First-principles data

HSE06 run on intact O₂ molecule in the interstitial space of amorphous In–Ga–Zn oxide (In/Ga/Zn = 2/1/1) (remark: a learned potential made the glass; not checked against measurements, and a related check on crystals missed) finished: SD of ε(0/-1) over sites next to voids = 0.30 eV